Computed values

[r2SCAN with HSE06 band edges] HfO2 in Pca21, interstitial Ag, in the growth that favours it most, with chemical potentials relative to the elements of 0 eV for Ag (remark: a lower state may be missing; not checked against measurements): E_f(q = +3, EF = E_VBM) = 0.88 eV, E_f(q = +2, EF = E_VBM) = 1.75 eV, E_f(q = +1, EF = E_VBM) = 3.14 eV, E_f(q = 0, EF = E_VBM) = 7.70 eV, E_f(q = -1, EF = E_VBM) = 11.82 eV, formation energy (EF = Eg/2) = 6.18 eV
[r2SCAN with HSE06 band edges] cubic In2O3, Cd-for-In substitution (Cd_In), Wyckoff position 24d, 6-fold coordinated by O, mean distance 2.19 Å, chemical potentials at the lowest formation energy: Δμ(Cd) = -1.54 eV, Δμ(In) = -2.98 eV (referenced to the elements) (remark: a lower state may be missing; not checked against measurements): E_f(q = -1, EF = E_VBM) = 3.00 eV, formation energy (EF = Eg/2) = 1.70 eV
[r2SCAN+rVV10 with HSE06 band edges + a hydrogenic model with r2SCAN's band mass] AlSb, B-for-Sb substitution (B_Sb), growth conditions chosen to minimise the dopant's formation energy, chemical potentials of -0.1 eV (B) and -0.48 eV (Sb) referenced to the elements (remark: not checked against measurements): E_f(q = 0, EF = E_VBM) = 3.20 eV, E_f(q = -1, EF = E_VBM) = 3.25 eV
[r2SCAN with HSE06 band edges] rhombohedral LiNbO3 in R3c, Si interstitial defect (Si_i), under the most favourable growth conditions for the dopant, Δμ_Si = -1.95 eV relative to the elemental phase (remark: a lower state may be missing; not checked against measurements): E_f(q = +2, EF = E_VBM) = -4.81 eV
[r2SCAN with HSE06 band edges] 3C-CSi, Na-for-C substitution (Na_C), growth conditions chosen to minimise the dopant's formation energy, chemical potentials of -0.14 eV (Na) and -0.59 eV (C) referenced to the elements (remark: not converged with the cell's size; not checked against measurements): E_f(q = +2, EF = E_VBM) = 5.20 eV, E_f(q = +1, EF = E_VBM) = 6.88 eV, E_f(q = 0, EF = E_VBM) = 8.77 eV, formation energy (EF = Eg/2) = 7.42 eV
[HSE06] ZrO2 in Pca21, Re on Zr's site, with the pure elements as reservoirs (remark: a hybrid suits this metal reservoir poorly; not checked against measurements): E_f(q = -1, EF = E_VBM) = 11.97 eV, E_f(q = -3, EF = E_VBM) = 21.41 eV
[r2SCAN with HSE06 band edges + a hydrogenic model with r2SCAN's band mass] argutite (GeO2), Sb-for-Ge substitution (Sb_Ge), growth conditions chosen to minimise the dopant's formation energy, chemical potentials of -0.57 eV (Sb) and -1.53 eV (Ge) referenced to the elements (remark: not checked against measurements): E_f(q = 0, EF = E_VBM) = 1.78 eV
[r2SCAN with HSE06 band edges] GaAl7N8 in Cm, Fe on Ga's site, an ordered alloy, in the growth that favours it most, with chemical potentials relative to the elements of -0.09 eV for Fe and -0.27 eV for Ga (remark: not checked against measurements): E_f(q = +2, EF = E_VBM) = 0.26 eV, E_f(q = +1, EF = E_VBM) = 0.52 eV, E_f(q = 0, EF = E_VBM) = 1.42 eV, E_f(q = -1, EF = E_VBM) = 5.09 eV, E_f(q = -2, EF = E_VBM) = 10.65 eV, formation energy (EF = Eg/2) = 1.42 eV
[r2SCAN with HSE06 band edges] YAG (Al5O12Y3) in Ia-3d, W interstitial defect (W_i), under the most favourable growth conditions for the dopant, Δμ_W = 0 eV relative to the elemental phase (remark: a lower state may be missing; not checked against measurements): E_f(q = +2, EF = E_VBM) = 1.52 eV, E_f(q = +1, EF = E_VBM) = 6.22 eV, E_f(q = 0, EF = E_VBM) = 11.05 eV
[r2SCAN+rVV10 with HSE06 band edges] zinc-blende InP in F-43m, interstitial As, in the growth that favours it most, with chemical potentials relative to the elements of -0.02 eV for As (remark: a lower state may be missing; the guest may have taken a host atom's site; not checked against measurements): E_f(q = +2, EF = E_VBM) = 2.11 eV, E_f(q = +1, EF = E_VBM) = 2.37 eV, E_f(q = 0, EF = E_VBM) = 3.15 eV, formation energy (EF = Eg/2) = 3.08 eV
[r2SCAN with HSE06 band edges] O3W in P2_1/c, As-for-W substitution (As_W), growth conditions chosen to minimise the dopant's formation energy, chemical potentials of -1.51 eV (As) and -5.96 eV (W) referenced to the elements (remark: a lower state may be missing; not checked against measurements): E_f(q = +3, EF = E_VBM) = -0.11 eV
[r2SCAN with HSE06 band edges] α-Al2O3, Cu interstitial defect (Cu_i), under the most favourable growth conditions for the dopant, Δμ_Cu = 0 eV relative to the elemental phase (remark: a lower state may be missing; not checked against measurements): E_f(q = +2, EF = E_VBM) = -1.09 eV, E_f(q = +1, EF = E_VBM) = 1.79 eV, E_f(q = -1, EF = E_VBM) = 16.25 eV, E_f(q = -2, EF = E_VBM) = 24.46 eV, E_f(q = -3, EF = E_VBM) = 33.10 eV, formation energy (EF = Eg/2) = 5.85 eV
[r2SCAN with HSE06 band edges] anatase (O2Ti), Ag interstitial defect (Ag_i), under the most favourable growth conditions for the dopant, Δμ_Ag = 0 eV relative to the elemental phase (remark: a lower state may be missing; not checked against measurements): E_f(q = +3, EF = E_VBM) = -3.61 eV, E_f(q = +2, EF = E_VBM) = -1.93 eV, E_f(q = +1, EF = E_VBM) = 0.02 eV, formation energy (EF = Eg/2) = 1.70 eV
[r2SCAN+rVV10 with HSE06 band edges + a hydrogenic model with r2SCAN's band mass] α-SnO in P4/nmm, Cl on O's site, in the growth that favours it most, with chemical potentials relative to the elements of -1.82 eV for Cl and -2.93 eV for O (remark: an unsure finite-size correction; not converged with the cell's size; not checked against measurements): E_f(q = 0, EF = E_VBM) = 2.38 eV
[r2SCAN+rVV10 with HSE06 band edges] alpha-GeTe in R3m, Sn on Te's site, in the growth that favours it most, with chemical potentials relative to the elements of -0.55 eV for Sn and -0.08 eV for Te (remark: not checked against measurements): E_f(q = -2, EF = E_VBM) = 2.02 eV, formation energy (EF = Eg/2) = 1.30 eV
[r2SCAN with HSE06 band edges + a polaron self-interaction correction] ordered Hf0.5Zr0.5O2 in Cmmm, Al-for-Zr substitution (Al_Zr), growth conditions chosen to minimise the dopant's formation energy, chemical potentials of -6.62 eV (Al) and -9.04 eV (Zr) referenced to the elements (remark: the host itself is unstable; the chemical potentials are unsure; not checked against measurements): E_f(q = 0, EF = E_VBM) = 2.15 eV
[r2SCAN with HSE06 band edges] FeSi-type RuSi, Fe interstitial defect (Fe_i), under the most favourable growth conditions for the dopant, Δμ_Fe = -0.04 eV relative to the elemental phase (remark: an unsure finite-size correction; a lower state may be missing; not checked against measurements): E_f(q = +2, EF = E_VBM) = 3.51 eV, E_f(q = +1, EF = E_VBM) = 3.83 eV, E_f(q = 0, EF = E_VBM) = 4.18 eV, E_f(q = -1, EF = E_VBM) = 4.74 eV, E_f(q = -2, EF = E_VBM) = 5.44 eV, formation energy (EF = Eg/2) = 4.18 eV
[r2SCAN+rVV10 with HSE06 band edges] Mg3CdTe4 in P-43m, Mn on Cd's site, an ordered alloy, in the growth that favours it most, with chemical potentials relative to the elements of -0.23 eV for Mn and 0 eV for Cd (remark: not converged with the cell's size; not checked against measurements): E_f(q = +1, EF = E_VBM) = 0.13 eV
[r2SCAN with HSE06 band edges + a hydrogenic model with r2SCAN's band mass] AsGa, C-for-As substitution (C_As), growth conditions chosen to minimise the dopant's formation energy, chemical potentials of 0 eV (C) and -0.9 eV (As) referenced to the elements (remark: not checked against measurements): E_f(q = 0, EF = E_VBM) = 2.18 eV
[r2SCAN with HSE06 band edges] zinc-blende Ge0.5Si0.5 in F-43m, Au-for-Si substitution (Au_Si), growth conditions chosen to minimise the dopant's formation energy, chemical potentials of -0.02 eV (Au) and 0 eV (Si) referenced to the elements (remark: not checked against measurements): E_f(q = 0, EF = E_VBM) = 1.63 eV, E_f(q = -1, EF = E_VBM) = 2.30 eV, E_f(q = -3, EF = E_VBM) = 5.37 eV, formation energy (EF = Eg/2) = 1.63 eV
[r2SCAN+rVV10 with HSE06 band edges + a hydrogenic model with r2SCAN's band mass] rhombohedral Bi2Te3 in R-3m, Cl-for-Te substitution (Cl_Te), site 3a, first shell 6 × Bi at 3.27 Å on average, in the dopant's best-case growth limit, with Cl at -1.7 eV and Te at -0.45 eV versus their elemental reference phases (remark: not checked against measurements): E_f(q = 0, EF = E_VBM) = 0.51 eV
[r2SCAN with HSE06 band edges] beta-MoSi2 in P6222, Sn on Si's site, in the growth that favours it most, with chemical potentials relative to the elements of 0 eV for Sn and -0.49 eV for Si (remark: an unsure finite-size correction; the defect may not keep this charge in a larger cell; not checked against measurements): E_f(q = -1, EF = E_VBM) = 2.60 eV, E_f(q = -2, EF = E_VBM) = 3.51 eV
[r2SCAN with HSE06 band edges + a polaron self-interaction correction] α-N4Si3, In-for-Si substitution (In_Si), Wyckoff position 6c, coordinated by 4 N at an average distance of 1.74 Å, most favourable growth conditions, Δμ_In = 0 eV and Δμ_Si = -1.6 eV relative to the elemental phases (remark: not converged with the cell's size; not checked against measurements): E_f(q = 0, EF = E_VBM) = 4.48 eV
[r2SCAN with HSE06 band edges + a hydrogenic model with r2SCAN's band mass] GaN, K interstitial defect (K_i), under the most favourable growth conditions for the dopant, Δμ_K = -0.18 eV relative to the elemental phase (remark: a lower state may be missing; not checked against measurements): E_f(q = 0, EF = E_VBM) = 9.11 eV